crystal & symmetry & system & theory & remark & result \\
\hline
Pb4SSe2Te & Pm & - & r2SCAN & doubtful & hole mass (harmonic mean over directions) 0.232 m_e \\
SnCr$_3$O$_8$ & C2/m & (001) biaxial strain, ε = +0.75% & LDA & - & lattice constant a 8.878 Å; lattice constant b 5.968 Å; lattice constant c 4.441 Å; density 5.685 g/cm³; mean distance to the nearest neighbour 1.886 Å; shortest distance from Cr to its first shell of neighbours 1.860 Å \\
SnMnSrBaO$_6$ & P3m1 & - & PBE & - & largest spin moment on one atom 2.755 μB \\
TiMo & Pm$\bar{3}$m & - & PET-OMAD-S (machine-learned potential) & - & bulk modulus 161 GPa \\
HgCdSSe & P3m1 & under uniaxial strain of -1.6% in the [0001] direction & HSE06 & - & calculated band gap 0.52 eV \\
Cu$_2$SSe & P3m1 & - & PBE+D3(BJ) & - & density of states within about 0.4 eV of the Fermi level 0.348 states/eV per atom \\
CoSe & P6$_3$/mmc & P = 3 GPa & PBE & - & density of states within about 0.2 eV of the Fermi level 0.971 states/eV per atom; mean Fermi velocity 3.427 10⁵ m/s \\
L12 PtCo$_3$ & - & P = 20 GPa & r2SCAN & - & net magnetic moment 1.51 μB per atom \\